Relaxed structures from a DFT study of Mo on Ga's site in GaAl7N8 (Cm)

They can include metastable forms and reference structures, such as a clean host or a free molecule. Learned potentials proposed many of the starting structures, and made any amorphous part.

A periodic cell (Al28Ga3MoN32, charge +2, net moment 1 μB), relaxed in HSE06:
64
Lattice="-5.0094 -6.2314 -5.3961 5.0094 -6.2314 5.3961 -5.0098 -6.2314 5.3975" pbc="T T T"
Al -5.023 -7.798 -2.645
N -4.384 -9.349 -1.847
Al -2.491 -9.345 -1.808
N -4.415 -6.229 -1.819
Al -2.506 -6.229 -1.807
Al -2.492 -3.11 -1.807
Mo -9.939 -12.453 0.023
N -6.957 -12.458 0.003
N -1.866 -12.456 0.005
N -6.968 -9.341 -0.005
Ga -5.009 -9.342 -0.013
N -1.91 -9.341 -0.005
Al -5.009 -6.23 -0.004
N -1.955 -6.227 -0.01
N -1.91 -3.112 -0.004
Al -7.444 -10.881 0.913
N -4.396 -10.936 0.907
Al -2.517 -10.858 0.928
N 0.581 -10.856 0.895
N -4.398 -7.755 0.91
Al -2.504 -7.779 0.897
N 0.615 -7.81 0.918
Al -2.503 -4.676 0.897
N 0.615 -4.646 0.917
N 0.6 -1.599 0.882
N -6.909 -14.016 2.697
Al -5.003 -14.006 2.694
N -1.895 -14.024 2.698
N -6.912 -10.903 2.696
Al -5.003 -10.914 2.695
N -1.899 -10.895 2.7
Al -5.028 -7.827 2.661
N -1.899 -7.791 2.693
Al 0.005 -7.788 2.693
N -1.899 -4.665 2.693
Al 0.005 -4.669 2.692
Al -0.017 -10.889 2.76
N -4.418 -15.576 3.584
Al -2.512 -15.581 3.589
N -4.387 -12.461 3.555
Al -2.495 -12.46 3.597
N -4.42 -9.347 3.584
Al -2.514 -9.338 3.59
N 0.625 -9.338 3.554
N -4.375 -6.24 3.576
Al -2.425 -6.228 3.567
N 0.594 -6.228 3.599
Al 2.489 -6.225 3.552
Al -5.033 -15.5 5.357
Ga -5.017 -12.459 5.388
N -1.901 -12.46 5.39
Al -5.033 -9.415 5.359
N -1.956 -9.347 5.391
Ga 0.001 -9.345 5.386
Al 0 -6.228 5.391
Al -2.502 -14.006 6.291
Al -2.501 -10.913 6.29
N 0.613 -10.936 6.307
Al -2.437 -7.807 6.309
N 0.614 -7.751 6.304
Al 2.495 -7.824 6.324
N -1.902 -14.011 8.095
N -1.897 -10.907 8.094
Al -0.014 -10.866 8.058

A periodic cell (Al28Ga3MoN32, charge +1, net moment 2 μB), relaxed in HSE06:
64
Lattice="-5.0094 -6.2314 -5.3961 5.0094 -6.2314 5.3961 -5.0098 -6.2314 5.3975" pbc="T T T"
Al -5.023 -7.807 -2.652
N -4.38 -9.356 -1.832
Al -2.486 -9.348 -1.8
N -4.417 -6.23 -1.813
Al -2.508 -6.23 -1.805
Al -2.486 -3.111 -1.8
N -6.988 -12.461 0.003
Al -5.021 -12.461 0.003
Ga -5.007 -9.35 -0.007
N -6.958 -9.338 -0.005
N -1.905 -9.347 0.002
Al -0.011 -9.297 -0.01
Al -5.002 -6.23 -0.005
N -1.956 -6.23 -0.004
Ga -0.008 -6.23 -0.005
Al -0.011 -3.162 -0.01
N -1.905 -3.112 0.002
Al -7.472 -10.87 0.926
N -4.401 -10.939 0.918
Al -2.503 -10.893 0.91
N 0.623 -10.817 0.95
N -4.394 -7.762 0.903
Al -2.501 -7.789 0.898
N 0.617 -7.806 0.92
Al -2.501 -4.67 0.898
N 0.617 -4.654 0.92
N 0.623 -1.643 0.95
N -6.9 -14.018 2.708
Al -4.998 -14.012 2.704
N -1.903 -14.025 2.702
N -6.9 -10.904 2.708
Al -4.998 -10.911 2.704
N -1.903 -10.897 2.702
Al -0.013 -10.884 2.744
Al -5.022 -7.817 2.66
N -1.892 -7.796 2.693
Al 0.01 -7.788 2.698
N -1.892 -4.663 2.693
Al 0.01 -4.671 2.698
N -4.374 -6.23 3.492
N -4.419 -15.582 3.596
Al -2.512 -15.581 3.591
N -4.383 -12.461 3.562
Al -2.489 -12.461 3.598
N -4.419 -9.341 3.596
Al -2.512 -9.341 3.592
N 0.63 -9.335 3.564
Al -2.448 -6.23 3.554
N 0.587 -6.23 3.605
Al 2.496 -6.23 3.582
N -1.896 -12.461 5.394
N -1.949 -9.353 5.391
Ga 0.002 -9.341 5.389
Mo -4.865 -6.23 5.392
N 3.101 -6.23 5.395
Al -2.5 -14.007 6.294
Al -2.5 -10.915 6.294
N 0.616 -10.929 6.3
Al -2.463 -7.821 6.322
N 0.608 -7.752 6.314
Al 2.506 -7.797 6.306
N -1.902 -14.015 8.093
N -1.902 -10.908 8.093
Al -0.013 -10.874 8.056

A periodic cell (Al28Ga3MoN32, net moment 3 μB), relaxed in HSE06 with forces of up to 0.12 eV/Å left:
64
Lattice="-5.0094 -6.2314 -5.3961 5.0094 -6.2314 5.3961 -5.0098 -6.2314 5.3975" pbc="T T T"
Al -5.017 -7.789 -2.668
N -4.384 -9.357 -1.827
Al -2.489 -9.347 -1.8
N -4.409 -6.228 -1.793
Al -2.508 -6.228 -1.802
Al -2.489 -3.109 -1.8
Ga -5.012 -9.357 -0.011
N -1.901 -9.353 0
N -6.96 -9.34 -0.008
Al 0.002 -9.328 0.003
Al -4.999 -6.228 0
N -1.959 -6.228 0
Ga -0.009 -6.228 -0.005
N -1.901 -3.103 0
Al 0.002 -3.129 0.003
Al -7.491 -10.87 0.934
N -4.408 -10.943 0.922
Al -2.501 -10.906 0.902
N -4.393 -7.775 0.887
Al -2.501 -7.797 0.893
N 0.616 -7.803 0.911
Al -2.502 -4.659 0.893
N 0.616 -4.653 0.911
N 0.651 -10.78 1.004
N 0.65 -1.676 1.004
Al -5.024 -7.808 2.648
N -6.892 -14.015 2.717
Al -4.997 -14.014 2.708
N -1.908 -14.022 2.702
N -6.892 -10.904 2.717
Al -4.997 -10.905 2.708
N -1.908 -10.897 2.702
Al -0.007 -10.898 2.728
N -1.891 -7.801 2.685
Al 0.007 -7.792 2.69
N -1.89 -4.655 2.684
Al 0.007 -4.664 2.69
N -4.364 -6.227 3.376
Al -2.47 -6.227 3.531
N -4.416 -15.584 3.595
Al -2.512 -15.579 3.588
N -4.38 -12.46 3.562
Al -2.485 -12.459 3.594
N -4.417 -9.335 3.595
Al -2.513 -9.34 3.588
N 0.626 -9.33 3.569
N 0.571 -6.228 3.593
Al 2.483 -6.228 3.572
Mo -4.894 -6.228 5.348
N -1.897 -12.459 5.393
N -1.951 -9.347 5.387
Ga -0.003 -9.331 5.386
N -1.992 -6.228 5.387
Al -0.023 -6.229 5.393
N 3.033 -6.228 5.368
Al -2.503 -14.009 6.286
Al -2.503 -10.909 6.286
N 0.617 -10.913 6.283
Al -2.481 -7.817 6.33
Al 2.508 -7.781 6.298
N 0.602 -7.745 6.318
Al -0.014 -10.879 8.045
N -1.912 -14.017 8.082
N -1.912 -10.902 8.082

A periodic cell (Al28Ga3MoN32, charge -2, net moment 5 μB), relaxed in HSE06 with forces of up to 0.14 eV/Å left:
64
Lattice="-5.0094 -6.2314 -5.3961 5.0094 -6.2314 5.3961 -5.0098 -6.2314 5.3975" pbc="T T T"
Al -5 -7.787 -2.72
Al -7.519 -9.363 -1.806
N -4.385 -9.362 -1.825
Al -2.495 -9.357 -1.802
N -4.413 -6.241 -1.777
Al -2.515 -6.241 -1.796
Al -2.495 -3.125 -1.802
N -6.95 -9.348 -0.019
Ga -5.018 -9.345 -0.006
N -1.921 -9.345 0.006
Al -5.008 -6.241 0.017
N -1.966 -6.241 0.008
Ga -0.013 -6.241 -0.008
N -1.922 -3.136 0.005
Al -7.469 -10.918 0.908
N -4.437 -10.904 0.948
Al -2.538 -10.896 0.91
N -4.408 -7.774 0.914
Al -2.518 -7.8 0.914
N 0.604 -7.824 0.886
Al -2.517 -4.681 0.914
N 0.604 -4.659 0.886
N 0.731 -10.747 1.007
N 0.731 -1.736 1.007
N -6.891 -14.022 2.73
Al -5.008 -14.037 2.717
N -1.907 -14.041 2.705
N -6.891 -10.923 2.73
Al -5.008 -10.908 2.716
N -1.906 -10.904 2.705
Al 0.01 -10.928 2.676
Al -5.009 -7.779 2.729
N -1.875 -7.824 2.687
Al 0.008 -7.819 2.67
N -1.876 -4.658 2.687
Al 0.008 -4.663 2.67
N -4.254 -6.241 3.381
N 0.551 -6.241 3.529
N -4.406 -15.585 3.592
N -4.379 -12.473 3.555
Al -2.482 -12.472 3.583
N -4.407 -9.361 3.592
Al -2.51 -9.351 3.59
N 0.624 -9.353 3.572
Al -2.434 -6.241 3.587
Al 2.46 -6.241 3.56
Al -5.008 -15.635 5.393
N -1.909 -12.473 5.389
N -1.941 -9.366 5.377
Ga -0.009 -9.368 5.391
Al -5.009 -9.311 5.394
N -1.839 -6.241 5.397
Al 0.109 -6.241 5.391
N 2.656 -6.241 5.386
Mo 4.812 -6.242 5.372
Al -2.516 -14.037 6.28
Al -2.516 -10.908 6.28
N 0.602 -10.939 6.311
Al -2.459 -7.796 6.304
N 0.573 -7.809 6.345
Al 2.472 -7.817 6.307
N -1.921 -14.033 8.07
N -1.921 -10.912 8.071
Al 0 -10.935 8.125

A periodic cell (Al28Ga3MoN32, charge -3, net moment 4 μB), relaxed in HSE06 with forces of up to 0.19 eV/Å left:
64
Lattice="-5.0094 -6.2314 -5.3961 5.0094 -6.2314 5.3961 -5.0098 -6.2314 5.3975" pbc="T T T"
Al -4.986 -7.767 -2.726
Al -7.512 -9.365 -1.808
N -4.389 -9.35 -1.822
Al -2.501 -9.348 -1.804
Al -2.509 -6.241 -1.786
Al -2.501 -3.133 -1.804
N -4.409 -6.241 -1.75
Al -0.022 -9.515 -0.019
N -6.945 -9.358 -0.024
Ga -5.013 -9.335 0.006
N -1.947 -9.315 0.005
N -1.969 -6.24 0.018
Ga -0.014 -6.242 -0.002
N -1.946 -3.166 0.005
Al -0.021 -2.969 -0.019
Al -7.447 -10.939 0.913
Al -2.513 -10.884 0.9
N 0.584 -7.859 0.862
N -4.422 -7.762 0.944
Al -2.529 -7.79 0.925
Al -2.53 -4.691 0.925
N 0.583 -4.625 0.862
N -4.426 -10.881 0.962
N 0.765 -10.807 1.025
N 0.764 -1.676 1.025
N -6.875 -14.015 2.742
Al -4.996 -14.039 2.726
N -1.894 -14.041 2.705
N -6.874 -10.929 2.742
Al -4.995 -10.906 2.725
N -1.894 -10.904 2.705
Al 0.024 -10.947 2.67
N -1.865 -7.826 2.688
Al 0.017 -7.831 2.655
N -1.866 -4.657 2.688
Al 0.017 -4.652 2.654
Al -5.025 -7.773 2.779
N -4.215 -6.241 3.411
N 0.555 -6.241 3.49
Al 2.474 -6.241 3.537
N -4.391 -15.58 3.591
N -4.368 -12.472 3.559
Al -2.476 -12.472 3.577
N -4.391 -9.365 3.591
N 0.62 -9.364 3.575
Al -2.503 -9.349 3.588
Al -2.396 -6.241 3.606
Mo 4.648 -6.241 5.237
N -1.926 -12.473 5.39
Al -0.014 -12.473 5.434
N -1.936 -9.356 5.372
Ga -0.005 -9.378 5.403
N -1.78 -6.241 5.4
Al 0.211 -6.241 5.389
N 2.522 -6.242 5.382
Al -2.541 -14.056 6.263
N 0.587 -10.951 6.34
Al -2.541 -10.889 6.263
Al -2.438 -7.775 6.309
Al 2.495 -7.829 6.297
N 0.582 -7.832 6.359
N -1.943 -14.053 8.043
N -1.944 -10.892 8.043
Al -0.016 -10.941 8.176

A periodic cell (Al28Ga3MoN32, charge -1), relaxed in HSE06:
64
Lattice="-5.0094 -6.2314 -5.3961 5.0094 -6.2314 5.3961 -5.0098 -6.2314 5.3975" pbc="T T T"
Al -5.037 -7.819 -2.676
N -4.384 -9.364 -1.827
Al -2.494 -9.342 -1.814
N -4.429 -6.23 -1.822
Al -2.52 -6.23 -1.832
Al -2.494 -3.118 -1.814
Ga -5.009 -9.37 -0.011
N -6.954 -9.343 -0.015
N -1.919 -9.336 -0.013
Al -0.025 -9.311 -0.005
Al -5.006 -6.23 -0.012
N -1.976 -6.23 -0.018
Ga -0.024 -6.23 -0.021
N -1.919 -3.123 -0.013
Al -0.025 -3.148 -0.005
Al -7.534 -10.884 0.91
N -4.377 -10.941 0.916
Al -2.451 -10.934 0.878
N -4.405 -7.774 0.881
Al -2.515 -7.793 0.894
N 0.609 -7.789 0.898
Al -2.515 -4.667 0.894
N 0.609 -4.67 0.898
N 0.63 -10.697 1.012
N 0.63 -1.762 1.012
N -6.891 -14.013 2.698
Al -4.994 -14.016 2.688
N -1.919 -14.03 2.708
N -6.891 -10.909 2.698
Al -4.994 -10.907 2.688
N -1.918 -10.892 2.708
Al -0.027 -10.872 2.72
Al -5.036 -7.796 2.653
N -1.879 -7.799 2.679
Al 0.019 -7.784 2.686
N -1.879 -4.66 2.679
Al 0.019 -4.675 2.686
N -4.353 -6.23 3.339
Al -2.495 -6.23 3.548
N -4.426 -15.586 3.586
Al -2.52 -15.595 3.588
N -4.386 -12.461 3.553
Al -2.492 -12.461 3.587
N -4.426 -9.336 3.587
Al -2.52 -9.328 3.588
N 0.625 -9.327 3.569
N 0.61 -6.23 3.588
Al 2.545 -6.23 3.62
N -1.901 -12.461 5.388
N -1.944 -9.348 5.381
Ga 0.001 -9.321 5.385
Mo -4.517 -6.23 5.38
N -1.927 -6.23 5.382
Al 0.001 -6.23 5.388
N 3.141 -6.229 5.385
Al -2.51 -14.017 6.282
Al -2.51 -10.905 6.282
N 0.604 -10.917 6.278
Al -2.525 -7.807 6.306
N 0.632 -7.75 6.312
Al 2.559 -7.757 6.274
Al -0.026 -10.895 8.049
N -1.918 -14.025 8.075
N -1.918 -10.898 8.075

A periodic cell (Al28Ga3MoN32, charge -1, net moment 2 μB), relaxed in HSE06 with forces of up to 0.16 eV/Å left:
64
Lattice="-5.0094 -6.2314 -5.3961 5.0094 -6.2314 5.3961 -5.0098 -6.2314 5.3975" pbc="T T T"
Al -4.996 -7.799 -2.663
Al -7.516 -9.358 -1.807
N -4.381 -9.369 -1.815
Al -2.488 -9.364 -1.789
N -4.416 -6.239 -1.77
Al -2.514 -6.243 -1.793
Al -2.496 -3.128 -1.802
N -6.966 -9.362 -0.011
Ga -5.022 -9.362 0.007
N -1.912 -9.359 0.009
Al 0.004 -9.411 0.009
Al -5.01 -6.245 0.022
N -1.965 -6.243 0.008
Ga -0.01 -6.232 -0.002
N -1.92 -3.127 0.002
Al -7.516 -10.916 0.925
N -4.419 -10.941 0.934
Al -2.522 -10.899 0.915
N -4.408 -7.783 0.918
Al -2.513 -7.808 0.908
N 0.6 -7.825 0.894
Al -2.505 -4.676 0.898
N 0.606 -4.638 0.898
N 0.663 -10.822 1.007
N 0.67 -1.646 1.023
N -6.894 -14.029 2.73
Al -5.005 -14.024 2.72
N -1.897 -14.031 2.701
N -6.896 -10.926 2.723
Al -5.005 -10.919 2.713
N -1.893 -10.91 2.705
Al 0.016 -10.912 2.712
Al -5.03 -7.808 2.723
N -1.884 -7.815 2.691
Al 0.008 -7.811 2.675
N -1.877 -4.657 2.681
Al 0.011 -4.665 2.678
N -4.293 -6.213 3.358
N -4.405 -15.578 3.593
N -4.377 -12.472 3.562
Al -2.482 -12.468 3.594
N -4.398 -9.374 3.585
Al -2.507 -9.356 3.592
N 0.621 -9.342 3.575
Al 2.469 -6.26 3.573
Al -2.429 -6.231 3.557
N 0.562 -6.24 3.569
N -1.91 -12.472 5.398
N -1.958 -9.353 5.396
Al -5.013 -9.283 5.385
Ga -0.014 -9.345 5.389
N -1.917 -6.242 5.39
Al 0.016 -6.239 5.393
N 2.875 -6.238 5.398
Al -2.522 -14.038 6.279
Al -2.516 -10.913 6.292
N 0.609 -10.925 6.288
Al -2.487 -7.796 6.329
N 0.586 -7.773 6.334
Al 2.48 -7.817 6.303
N -1.936 -14.042 8.066
N -1.906 -10.924 8.093
Al 0.004 -10.878 8.065
Mo -0.093 -12.567 10.586

A periodic cell (Al28Ga3MoN32, charge -1, net moment 4 μB), relaxed in HSE06 with forces of up to 0.11 eV/Å left:
64
Lattice="-5.0094 -6.2314 -5.3961 5.0094 -6.2314 5.3961 -5.0098 -6.2314 5.3975" pbc="T T T"
Al -5.01 -7.808 -2.663
Al -7.522 -9.36 -1.806
N -4.385 -9.372 -1.808
Al -2.495 -9.361 -1.793
N -4.42 -6.24 -1.776
Al -2.52 -6.242 -1.797
Al -2.496 -3.122 -1.8
N -6.959 -9.356 -0.01
Ga -5.018 -9.366 0.004
N -1.913 -9.359 0.007
Al 0.002 -9.381 0.002
Al -5.006 -6.241 0.023
N -1.971 -6.243 0.005
Ga -0.017 -6.237 -0.006
N -1.919 -3.127 0.002
Al -0.005 -3.091 -0.004
Al -7.512 -10.894 0.928
N -4.421 -10.948 0.931
Al -2.515 -10.916 0.905
N -4.409 -7.791 0.91
Al -2.517 -7.809 0.905
N 0.603 -7.815 0.893
Al -2.517 -4.674 0.901
N 0.602 -4.659 0.894
N 0.669 -10.764 1.013
N 0.671 -1.73 1.047
N -6.892 -14.026 2.727
Al -5.001 -14.025 2.715
N -1.908 -14.034 2.705
N -6.895 -10.923 2.721
Al -5.003 -10.918 2.711
N -1.901 -10.909 2.703
Al 0.006 -10.908 2.711
Al -5.021 -7.797 2.71
N -1.883 -7.818 2.687
Al 0.009 -7.811 2.675
N -1.877 -4.657 2.682
Al 0.012 -4.665 2.678
N -4.301 -6.217 3.326
Al -2.453 -6.233 3.54
N -4.411 -15.58 3.59
N -4.382 -12.471 3.563
Al -2.486 -12.469 3.592
N -4.407 -9.367 3.587
Al -2.512 -9.355 3.59
N 0.621 -9.34 3.575
N 0.56 -6.24 3.57
Al 2.476 -6.245 3.581
Mo -4.995 -6.302 5.288
N -1.906 -12.473 5.395
N -1.952 -9.358 5.389
Ga -0.01 -9.345 5.387
N -1.952 -6.244 5.391
Al 0.003 -6.242 5.388
N 2.925 -6.244 5.386
Al -2.516 -14.031 6.284
Al -2.518 -10.916 6.285
N 0.6 -10.917 6.289
Al -2.492 -7.822 6.333
N 0.585 -7.769 6.328
Al 2.491 -7.801 6.299
N -1.924 -14.032 8.076
N -1.921 -10.914 8.081
Al -0.009 -10.897 8.079

A periodic cell (Al28Ga3MoN32, net moment 1 μB), relaxed in HSE06:
64
Lattice="-5.0094 -6.2314 -5.3961 5.0094 -6.2314 5.3961 -5.0098 -6.2314 5.3975" pbc="T T T"
Al -5.032 -7.812 -2.685
N -4.384 -9.357 -1.834
Al -2.492 -9.348 -1.805
N -4.426 -6.232 -1.819
Al -2.517 -6.23 -1.814
Al -2.494 -3.11 -1.8
N -1.897 -12.455 -0.005
Mo -9.692 -12.388 0.002
Ga -5.007 -9.355 -0.015
N -6.956 -9.333 -0.011
N -1.916 -9.341 -0.002
Al -0.024 -9.297 -0.009
Al -5.006 -6.231 -0.008
N -1.969 -6.229 -0.008
Ga -0.019 -6.227 -0.012
N -1.918 -3.115 -0.003
Al -0.022 -3.148 -0.003
Al -7.484 -10.856 0.93
N -4.405 -10.941 0.915
Al -2.487 -10.92 0.888
N -4.402 -7.77 0.891
Al -2.511 -7.791 0.898
N 0.609 -7.795 0.91
Al -2.512 -4.664 0.896
N 0.609 -4.662 0.908
N 0.638 -10.738 1.003
N 0.623 -1.701 0.967
N -6.899 -14.015 2.706
Al -5 -14.017 2.697
N -1.915 -14.027 2.704
N -6.895 -10.904 2.711
Al -4.996 -10.91 2.701
N -1.917 -10.894 2.703
Al -0.028 -10.877 2.749
Al -5.036 -7.812 2.654
N -1.885 -7.8 2.686
Al 0.013 -7.786 2.694
N -1.889 -4.659 2.686
Al 0.012 -4.671 2.69
N -4.362 -6.252 3.411
Al -2.477 -6.228 3.535
N -4.426 -15.591 3.593
Al -2.519 -15.585 3.588
N -4.388 -12.465 3.558
Al -2.493 -12.462 3.592
N -4.426 -9.342 3.591
Al -2.521 -9.337 3.589
N 0.623 -9.33 3.573
N 0.587 -6.229 3.6
Al 2.519 -6.224 3.613
N -1.901 -12.46 5.39
N -1.948 -9.351 5.385
Ga -0.002 -9.333 5.394
N -2.002 -6.229 5.393
Al -0.018 -6.232 5.394
Al -2.509 -14.006 6.289
Al -2.509 -10.91 6.288
N 0.606 -10.926 6.293
Al -2.509 -7.825 6.324
Al 2.534 -7.765 6.287
N 0.611 -7.75 6.314
N -1.918 -14.018 8.085
N -1.914 -10.905 8.083
Al -0.024 -10.902 8.06

A periodic cell (Al28Ga3MoN32, charge +3), relaxed in DD-RSH-CAM with forces of up to 0.17 eV/Å left:
64
Lattice="-5.0094 -6.2314 -5.3961 5.0094 -6.2314 5.3961 -5.0098 -6.2314 5.3975" pbc="T T T"
Al -5.031 -7.789 -2.612
Al -7.52 -9.353 -1.798
N -4.383 -9.344 -1.847
Al -2.493 -9.341 -1.808
N -4.413 -6.23 -1.801
Al -2.503 -6.23 -1.8
Al -2.493 -3.119 -1.808
N -6.923 -12.461 0.002
N -6.967 -9.349 0
Ga -5.005 -9.342 -0.01
N -1.903 -9.341 -0.002
N -1.951 -6.23 -0.006
Ga -0.003 -6.23 -0.002
N -1.903 -3.118 -0.002
Al -7.409 -10.895 0.911
N -4.384 -10.94 0.912
N 0.586 -10.936 0.876
Al -2.521 -10.821 0.949
N -4.394 -7.752 0.923
Al -2.501 -7.772 0.902
N 0.617 -7.825 0.926
Al -2.501 -4.687 0.902
N 0.617 -4.634 0.926
N 0.586 -1.523 0.876
N -6.91 -14.016 2.696
Al -5 -13.999 2.701
N -1.895 -14.025 2.703
N -6.91 -10.906 2.696
Al -5 -10.923 2.701
N -1.895 -10.898 2.703
Al -5.034 -7.862 2.654
N -1.905 -7.788 2.701
Al 0.004 -7.796 2.696
N -1.905 -4.671 2.701
Al 0.004 -4.664 2.696
Al -0.022 -10.902 2.784
N 0.626 -9.347 3.549
Al 2.475 -6.23 3.499
N -4.415 -15.572 3.592
N -4.386 -12.461 3.562
Al -2.499 -12.461 3.605
N -4.415 -9.35 3.593
Al -2.511 -9.337 3.598
N -4.413 -6.23 3.636
Al -2.386 -6.23 3.583
N 0.602 -6.23 3.598
Al -5.033 -15.498 5.355
N -1.904 -12.461 5.397
Al -0.002 -12.461 5.407
Al -5.033 -9.425 5.355
N -1.958 -9.341 5.396
Ga 0.004 -9.348 5.386
Mo -4.98 -6.229 5.391
Al 0.021 -6.23 5.393
N 3.192 -6.23 5.394
Al -2.502 -14.014 6.288
Al -2.502 -10.909 6.288
N 0.615 -10.938 6.319
Al 2.488 -7.869 6.345
Al -2.4 -7.796 6.307
N 0.625 -7.751 6.308
N -1.896 -14.018 8.096
N -1.897 -10.905 8.096
Al -0.024 -10.829 8.051

A periodic cell (Al28Ga3MoN32, charge +2, net moment 1 μB), relaxed in DD-RSH-CAM:
64
Lattice="-5.0094 -6.2314 -5.3961 5.0094 -6.2314 5.3961 -5.0098 -6.2314 5.3975" pbc="T T T"
Al -5.024 -7.798 -2.642
N -4.383 -9.348 -1.849
Al -2.491 -9.344 -1.809
N -4.416 -6.228 -1.818
Al -2.506 -6.228 -1.807
Al -2.492 -3.111 -1.809
Mo -9.944 -12.455 0.024
N -6.954 -12.459 0.003
N -1.866 -12.457 0.005
N -6.969 -9.342 -0.005
Ga -5.007 -9.342 -0.012
N -1.911 -9.34 -0.005
N -1.957 -6.227 -0.011
N -1.911 -3.113 -0.004
Al -7.442 -10.882 0.912
N -4.394 -10.938 0.908
Al -2.516 -10.857 0.929
N 0.58 -10.861 0.889
N -4.397 -7.752 0.913
Al -2.505 -7.777 0.898
N 0.615 -7.813 0.918
Al -2.504 -4.677 0.897
N 0.615 -4.643 0.918
N 0.596 -1.595 0.88
N -6.91 -14.016 2.695
Al -5.003 -14.005 2.693
N -1.896 -14.025 2.699
N -6.912 -10.903 2.694
Al -5.002 -10.915 2.694
N -1.898 -10.894 2.701
Al -5.027 -7.826 2.662
N -1.899 -7.79 2.693
Al 0.005 -7.788 2.693
N -1.899 -4.667 2.693
Al 0.005 -4.669 2.692
Al -0.017 -10.889 2.759
N 0.626 -9.339 3.55
Al 2.49 -6.226 3.55
N -4.419 -15.575 3.584
Al -2.513 -15.582 3.59
N -4.387 -12.46 3.552
Al -2.495 -12.46 3.597
N -4.421 -9.347 3.583
Al -2.515 -9.337 3.591
N -4.375 -6.237 3.582
Al -2.424 -6.228 3.569
N 0.596 -6.228 3.599
Al -5.034 -15.5 5.357
Ga -5.016 -12.459 5.388
N -1.902 -12.46 5.391
Al 0 -12.461 5.395
Al -5.033 -9.415 5.358
N -1.957 -9.346 5.391
Ga 0.003 -9.346 5.386
Al 0.003 -6.228 5.391
Al -2.503 -14.007 6.291
Al -2.502 -10.911 6.29
N 0.613 -10.938 6.31
Al -2.437 -7.806 6.308
Al 2.495 -7.826 6.326
N 0.616 -7.749 6.305
N -1.901 -14.012 8.095
N -1.898 -10.907 8.094
Al -0.015 -10.865 8.059

A periodic cell (Al28Ga3MoN32, charge +1, net moment 2 μB), relaxed in DD-RSH-CAM:
64
Lattice="-5.0094 -6.2314 -5.3961 5.0094 -6.2314 5.3961 -5.0098 -6.2314 5.3975" pbc="T T T"
Al -5.02 -7.808 -2.654
N -4.378 -9.356 -1.835
Al -2.485 -9.348 -1.801
N -4.417 -6.23 -1.813
Al -2.508 -6.23 -1.805
Al -2.485 -3.111 -1.801
N -6.985 -12.461 0.003
Al -5.018 -12.461 0.004
N -6.96 -9.338 -0.004
Ga -5.006 -9.349 -0.007
N -1.905 -9.347 0.002
Al -0.009 -9.298 -0.009
Al -5.002 -6.23 -0.004
N -1.957 -6.23 -0.005
Ga -0.005 -6.23 -0.005
Al -0.009 -3.161 -0.009
N -1.905 -3.112 0.002
Al -7.473 -10.871 0.924
N -4.401 -10.939 0.919
Al -2.505 -10.892 0.912
N 0.623 -10.821 0.947
N -4.392 -7.759 0.905
Al -2.501 -7.788 0.898
N 0.618 -7.808 0.922
Al -2.501 -4.671 0.898
N 0.618 -4.651 0.922
N 0.623 -1.638 0.947
N -6.901 -14.018 2.707
Al -4.999 -14.011 2.704
N -1.902 -14.026 2.702
N -6.901 -10.904 2.707
Al -4.999 -10.912 2.704
N -1.901 -10.897 2.703
Al -0.011 -10.883 2.742
Al -5.02 -7.816 2.66
N -1.892 -7.795 2.693
Al 0.01 -7.789 2.697
N -1.892 -4.664 2.693
Al 0.01 -4.67 2.698
N -4.374 -6.23 3.497
N -4.418 -15.581 3.595
Al -2.512 -15.582 3.592
N -4.382 -12.461 3.559
Al -2.488 -12.461 3.597
N -4.418 -9.341 3.595
Al -2.512 -9.341 3.592
N 0.631 -9.335 3.561
Al -2.449 -6.23 3.555
N 0.587 -6.23 3.604
Al 2.494 -6.23 3.58
N -1.897 -12.461 5.394
N -1.95 -9.352 5.392
Ga 0.004 -9.342 5.389
Mo -4.882 -6.23 5.392
N 3.092 -6.23 5.395
Al -2.5 -14.009 6.294
Al -2.5 -10.914 6.294
N 0.617 -10.932 6.302
Al -2.464 -7.82 6.321
N 0.608 -7.751 6.315
Al 2.504 -7.799 6.308
N -1.901 -14.014 8.094
N -1.901 -10.908 8.094
Al -0.011 -10.875 8.056

A periodic cell (Al28Ga3MoN32, net moment 3 μB), relaxed in DD-RSH-CAM with forces of up to 0.17 eV/Å left:
64
Lattice="-5.0094 -6.2314 -5.3961 5.0094 -6.2314 5.3961 -5.0098 -6.2314 5.3975" pbc="T T T"
Al -5.015 -7.793 -2.668
N -4.381 -9.359 -1.828
Al -2.488 -9.349 -1.8
N -4.41 -6.228 -1.796
Al -2.508 -6.228 -1.803
Al -2.488 -3.108 -1.8
Al -5.034 -12.46 0
Ga -5.011 -9.357 -0.011
N -1.901 -9.354 0
N -6.962 -9.339 -0.008
Al 0.003 -9.326 0.007
Al -4.999 -6.228 -0.002
N -1.96 -6.228 -0.002
Ga -0.007 -6.228 -0.005
N -1.901 -3.102 0
Al 0.003 -3.131 0.007
Al -7.494 -10.868 0.934
N -4.409 -10.944 0.924
Al -2.504 -10.906 0.903
N -4.391 -7.772 0.886
Al -2.501 -7.797 0.892
N 0.618 -7.804 0.914
Al -2.501 -4.66 0.892
N 0.618 -4.653 0.914
N 0.649 -10.78 1.004
N 0.649 -1.676 1.005
Al -5.02 -7.806 2.645
N -6.893 -14.015 2.717
Al -4.998 -14.015 2.709
N -1.907 -14.022 2.702
N -6.892 -10.903 2.716
Al -4.997 -10.905 2.709
N -1.907 -10.897 2.702
Al -0.005 -10.894 2.727
N -1.89 -7.801 2.684
Al 0.007 -7.792 2.69
N -1.889 -4.655 2.683
Al 0.008 -4.665 2.69
N -4.362 -6.227 3.373
Al -2.47 -6.227 3.528
N -4.416 -15.585 3.596
Al -2.512 -15.579 3.588
N -4.38 -12.46 3.56
Al -2.485 -12.459 3.594
N -4.417 -9.333 3.596
Al -2.512 -9.34 3.588
N 0.628 -9.329 3.568
N 0.572 -6.228 3.595
Al 2.482 -6.228 3.573
N -1.897 -12.459 5.393
N -1.953 -9.348 5.387
Ga -0.001 -9.331 5.385
Mo -4.901 -6.228 5.352
N -1.998 -6.228 5.387
N 3.027 -6.228 5.37
Al -2.502 -14.01 6.288
Al -2.502 -10.909 6.288
N 0.618 -10.916 6.281
Al -2.484 -7.819 6.331
Al 2.505 -7.782 6.299
N 0.6 -7.744 6.32
Al -0.011 -10.881 8.041
N -1.909 -14.016 8.083
N -1.909 -10.903 8.082
